First-principles data

compound & case & theory & remark & result \\
\hline
hydroxylated rutile SnO₂(110) with 4.7 terminal OH and 4.7 μ-OH per nm² & reaction OH* + phenol → OPh* + H2O (surface group's replacement), 1.29 nm² cell & r2SCAN+rVV10 & not checked against measurements; sensitive to the slab's thickness & activation barrier from the adsorbed state 1.23 eV; energy of the transition state above the separated reactants 0.35 eV; reverse reaction barrier relative to the adsorbed product state 1.05 eV; energetic span of the reaction path, desorption included (largest rise from any state to a later one) 1.23 eV \\
2×1-reconstructed Si(001), otherwise H-terminated & reaction SiH3* → SiH* + H2(g) (elimination from an adsorbed fragment; the group's H leaves with one of its own H atoms) at the two atoms of one dimer (Si-SiH3 and Si-H), 2.36 nm² cell & RPBE//r2SCAN+rVV10 & not checked against measurements & highest minimum-to-saddle barrier 2.10 eV; reverse activation energy, taken as the largest rise from a minimum to a saddle point 0.22 eV \\
a-SiO₂ (4.1 OH/nm²) & reaction O-H* + O-Ge(OH)3* → (O)2Ge(OH)2* + H2O (condensation; following O-H* + GeCl4 → O-GeCl3* + HCl and then O-GeCl3* + H2O → O-GeCl2(OH)* + HCl and then O-GeCl2(OH)* + H2O → O-GeCl(OH)2* + HCl and then O-GeCl(OH)2* + H2O → O-Ge(OH)3* + HCl; the grafted Ge is bonded to one O of the surface), 1.45 nm² cell & HSE06-D3(BJ)//r2SCAN+rVV10 with a ωB97M-V cluster correction & not checked against measurements; one patch of a glass that a learned potential made & activation energy 0.70 eV \\
hydrogen-passivated Ge(100)-2×1 surface with one hydrogen atom on each dimer atom & etch step (*Ge)GeBr3 → *GeBr + GeBr2(g) (GeBr2 leaving; once the site has reacted with 2 HBr), 1.28 nm² cell & rev-vdW-DF2//r2SCAN+rVV10 & r2SCAN+rVV10 missed its lab check on barriers; the products lie above the transition state; the saddle covers only part of the step & activation energy 0.43 eV; overall reaction barrier, taken as the greatest climb from any state to a later one on the energy profile including desorption 0.88 eV \\
Si0.5Ge0.5(100)-(2×1), with one H on each dimer atom & etch step (*Ge)2(*SiH)Ge• + C2F6(g) → (*Ge)2(*SiH)GeF + CF3(CF2)(g) (the dangling bond taking F from C2F6), 1.22 nm² cell & r2SCAN+rVV10 & this method missed its lab check on barriers; one random arrangement of the alloy; semilocal DFT tends to lower or remove radicals' barriers & energy barrier from the adsorbed reactants to the transition state 1.30 eV; ΔE_TS vs. isolated reactants 1.06 eV; activation energy of the reverse reaction starting from the adsorbed products 0.87 eV; overall reaction barrier, taken as the greatest climb from any state to a later one on the energy profile including desorption 1.30 eV \\
(0001) surface of β-Si₃N₄ covered with NH₂ (6.0 nm⁻²) and NH (6.0 nm⁻²) & reaction Ta-N-H* + AlMe3 → Ta-N-AlMe2* + CH4 (next cycle's ligand exchange; following N-H* + TaCl5 → N-TaCl4* + HCl and then N-TaCl4* + NH3 → N-TaCl3(NH2)* + HCl and then N-TaCl3(NH2)* + NH3 → N-TaCl2(NH2)2* + HCl and then N-TaCl2(NH2)2* + NH3 → N-TaCl(NH2)3* + HCl and then N-TaCl(NH2)3* + NH3 → N-Ta(NH2)4* + HCl; the grafted Ta is bonded to one NH of the surface), 1.50 nm² cell & HSE06-D3(BJ)//r2SCAN+rVV10 with a ωB97M-V cluster correction & r2SCAN+rVV10 missed its lab check on barriers & activation energy from an intermediate 1.40 eV; ΔE_TS (vs. separated reactants) -0.38 eV; reverse barrier height measured from the adsorbed product state 2.02 eV \\
Hf₂Si₂O₅N₂ in the amorphous state & reaction Si-N + HCl → Si-Cl + H-N of one molecule with one Si-N bond, at the bond with the lowest transition state found & rev-vdW-DF2 on r2SCAN+rVV10 geometries & barely checked against measurements; a learned potential made the glass; probably about 0.2 eV too low, to judge by coupled cluster on molecules; the search is unsure in glasses with a metal; the molecule may have easier ways to react; the attacked bond doesn't fully break; includes the molecule's move from another atom, where it may react more easily & activation energy E_a from the lowest-energy pre-reaction state at the bond 0.52 eV \\
clean GaAs(001) with the β2(2×4) reconstruction & reaction AsH2C(CH3)3(g) → AsHC(CH3)3* + H* (dissociative adsorption) at the two atoms of one dimer (bare As and bare As), the dimer is a top one, 2.55 nm² cell & rev-vdW-DF2//r2SCAN+rVV10 & r2SCAN+rVV10 missed its lab check on barriers; a higher saddle may lie on the way; the adsorbed state is at another site & activation barrier from the adsorbed state 2.37 eV \\